Computed values

Task: estimate the hybrid DFT (HSE06) result for AuPt<sub>2</sub>Zn [I-4m2].
Answer: formation enthalpy -0.3 eV atom⁻¹

Q: What does DFT (r2SCAN) give for Al<sub>4</sub>S<sub>5</sub>Se [P1]?
A: The formation enthalpy is -1.2 eV atom⁻¹.